Calculated properties

| compound | system | method | remark | XPS chemical shift of Ni 2p3/2 from the substrate component [eV] | initial-state contribution to the Ni 2p3/2 core-level shift relative to the substrate peak [eV] | final-state contribution to the Ni 2p3/2 core-level shift relative to the substrate peak [eV] |
|---|---|---|---|---|---|---|
| clean NiSi(010) slab (Miller indices referred to the Pnma cell with b shortest) | surface Ni atom (bonded to 4 Si, and to Mg of the adsorbate; level with the adsorbate-free surface's top heavy atom) beside reacted MgCp2 (split into C5H5Mg (on Ni) and C5H5 (on Ni and Si)), adsorption density 0.89 nm⁻² | r2SCAN ΔSCF on r2SCAN+rVV10 geometries | its lab check passed, but had no case like this; the thin slab distorts; the surface is metastable, as it has a lower form; other products may be lower | -0.65 | -0.73 | 0.08 |